Simulation summary

fcc Ag was studied in DFT (LDA), where its cell parameter a equals 4.002 Å, its mass per unit volume equals 11.18 g cm⁻³ and its mean NN distance equals 2.829 Å. In experiments on it, a = 4.07 Å and the density is 10490 kg/m³ (>99% pure).

triclinic KCr2Mn6O16 (P-1) was studied in PBE+U, where its cell parameter a equals 5.864 Å, its cell length b equals 7.195 Å and its c-axis lattice parameter equals 7.209 Å.

Within DFT-PBEsol, hexagonal IrCo3 (P-6m2) (-1% biaxial strain parallel to (0001)) is found to have a cell parameter a of 2.556 Å, a c-axis lattice parameter of 8.095 Å, a mass per unit volume of 13.38 g cm⁻³, a mean NN distance of 2.459 Å, a shortest Co–neighbor distance in the first coordination shell of 2.426 Å and a first-shell Co bond distance (max.) of 2.584 Å.

orthorhombic SnSi2CGe2 (Imm2) (+2.4% biaxial strain parallel to (001)) was studied in DFT-PBEsol, where its cell parameter a equals 3.703 Å, its cell length b equals 3.929 Å, its c-axis lattice parameter equals 16.09 Å, its mass per unit volume equals 4.713 g cm⁻³, its mean NN distance equals 2.249 Å and its shortest Si–neighbor distance in the first coordination shell equals 2.057 Å.

tetragonal TiTaRu2 (P4/mmm) (+0.5% biaxial strain parallel to (001)) was studied in DFT (r2SCAN), where its cell parameter a equals 3.110 Å, its c-axis lattice parameter equals 6.249 Å, its mass per unit volume equals 11.84 g cm⁻³, its mean NN distance equals 2.685 Å, its shortest Ru–neighbor distance in the first coordination shell equals 2.672 Å and its first-shell Ru bond distance (max.) equals 3.215 Å.

trigonal CoPd (P3m1) (-0.75% uniaxial deformation along [1-100]) was studied in DFT-PBEsol, where its cell parameter a equals 2.632 Å, its c-axis lattice parameter equals 16.82 Å, its mass per unit volume equals 10.83 g cm⁻³, its mean NN distance equals 2.538 Å, its shortest Pd–neighbor distance in the first coordination shell equals 2.576 Å and its first-shell Pd bond distance (max.) equals 2.820 Å.

hexagonal NbSiC2 (P63mc) (at 12 gigapascals) was studied in DFT-PBE, where its cell parameter a equals 3.166 Å, its c-axis lattice parameter equals 10.82 Å, its mass per unit volume equals 5.126 g cm⁻³, its mean NN distance equals 1.928 Å, its shortest Nb–neighbor distance in the first coordination shell equals 2.022 Å and its first-shell Nb bond distance (max.) equals 2.161 Å.

rhombohedral Mn3Co4 (R-3m) (-3% biaxial strain parallel to (0001)) was studied in DFT (LDA), where its cell parameter a equals 2.321 Å, its c-axis lattice parameter equals 41.95 Å, its mass per unit volume equals 10.19 g cm⁻³, its mean NN distance equals 2.321 Å, its shortest Co–neighbor distance in the first coordination shell equals 2.321 Å and its first-shell Co bond distance (max.) equals 2.432 Å.